Computed values

* Cl2 Ge1 Y2 (space group P-3m1, No. 164): LDA density of states within about 0.2 eV of the Fermi level 0.120 states/eV per atom
* UHg2 (space group P6/mmm), (11-20) surface, 12.7 Å film: TASK density of states within about 0.2 eV of the Fermi level 0.798 states/eV per atom, spin polarisation near the Fermi level 45.25 %, largest spin moment on one atom 3.547 μB
* Cr1 Hf1 N3 Ti1 (space group P3m1, No. 156): HSE06 (remark: not the ground state) density of states within about 0.2 eV of the Fermi level 0.222 states/eV per atom, spin polarisation near the Fermi level -14.77 %, largest spin moment on one atom 2.338 μB
* Br6 Li2 Ru1 (space group P-31m, No. 162), freestanding sheet, 1 layer thick: rVV10 density of states within about 0.2 eV of the Fermi level 0.708 states/eV per atom, spin polarisation near the Fermi level -100 %, largest spin moment on one atom 1.372 μB
* Ni2 V3(1 1 0) (space group I4/mmm, No. 139), film thickness 5.3 Å: PBEsol density of states within about 0.2 eV of the Fermi level 1.321 states/eV per atom
* CsCl-type LuCd (space group Pm-3m, No. 221): PBEsol density of states within about 0.2 eV of the Fermi level 0.804 states/eV per atom, mean Fermi velocity 4.590 10⁵ m/s
* Sc3Ru2Au (space group P4/mmm), (110) surface, 9.2 Å film: r²SCAN+SOC density of states within about 0.2 eV of the Fermi level 0.648 states/eV per atom
* Pd8SnAs2 (space group P-1), (100) surface, 13.4 Å film: PBEsol density of states within about 0.2 eV of the Fermi level 0.429 states/eV per atom
* Co4 Ni1(0 1 0) (space group Immm, No. 71), film thickness 3.5 Å: PBEsol+SOC density of states within about 0.2 eV of the Fermi level 1.343 states/eV per atom, largest spin moment on one atom 1.772 μB, largest orbital moment on one atom, in size 0.108 μB
* Al1 Ca1 Ga3(1 0 0) (space group I4mm, No. 107), film thickness 13.0 Å: OFR2 density of states within about 0.2 eV of the Fermi level 0.311 states/eV per atom
* Pd1 Sb2 Zr1, (100) surface slab, thickness t ≈ 8 Å (ordered-cell indices), As substitution at the outermost Sb sites: r2SCAN (remark: doubtful) density of states within about 0.2 eV of the Fermi level 0.623 states/eV per atom
* Cr1 Ir2 Rh1(1 0 0) (space group I-4m2, No. 119), film thickness 5.6 Å: r2SCAN density of states within about 0.2 eV of the Fermi level 1.050 states/eV per atom, spin polarisation near the Fermi level 30.32 %, largest spin moment on one atom 3.477 μB
* FeSi2 (iron disilicide) (space group P4/mmm, No. 123), (1 0 1) surface, film thickness 4.8 Å: HSE06 density of states within about 0.2 eV of the Fermi level 0.245 states/eV per atom
* PuSi (plutonium monosilicide) (space group Pnma, No. 62), (0 0 1) surface, film thickness 8.4 Å: r2SCAN density of states within about 0.2 eV of the Fermi level 0.956 states/eV per atom, spin polarisation near the Fermi level 72.07 %, largest spin moment on one atom 5.564 μB
* Ba1 Rh2 Sb1(11-20) (space group R-3m, No. 166), film thickness 9.0 Å: r2SCAN density of states within about 0.2 eV of the Fermi level 0.453 states/eV per atom
* Au3 Ca1 Zn3, (0001) surface slab, ca. 10 Å thick, in the ordered crystal's own setting: HSE03 density of states within about 0.2 eV of the Fermi level 0.298 states/eV per atom
* Mg5Bi (space group P-62m): PBEsol (remark: doubtful) density of states within about 0.2 eV of the Fermi level 0.521 states/eV per atom
* Nb2 Ru1(0 0 1) (space group I4/mmm, No. 139), film thickness 14.4 Å: optB88-vdW density of states within about 0.2 eV of the Fermi level 1.456 states/eV per atom
* Ni4Cu5 (space group I4/mmm), (101) surface, 9.5 Å film: PBEsol density of states within about 0.2 eV of the Fermi level 1.140 states/eV per atom, spin polarisation near the Fermi level -51.76 %, largest spin moment on one atom 0.393 μB
* Ga1 Mg1 Sc1 (space group P63/mmc, No. 194): HSE12s density of states within about 0.2 eV of the Fermi level 0.165 states/eV per atom
* SrAg3Ga2 (space group C2/m), (100) surface, 14.8 Å film: r²SCAN+SOC density of states within about 0.2 eV of the Fermi level 0.387 states/eV per atom
* MnAu2Ga (space group Fm-3m), (110) surface, 8.9 Å film: HSE06 density of states within about 0.2 eV of the Fermi level 0.291 states/eV per atom, spin polarisation near the Fermi level -25.90 %, largest spin moment on one atom 4.565 μB
* Mo1 N3 Ta2(11-20) (space group P-6m2, No. 187), film thickness 7.3 Å: HISS density of states within about 0.2 eV of the Fermi level 0.235 states/eV per atom
* B2 C2 Y1(1 0 1) (space group I4/mcm, No. 140), film thickness 12.7 Å: HSE06 density of states within about 0.2 eV of the Fermi level 0.118 states/eV per atom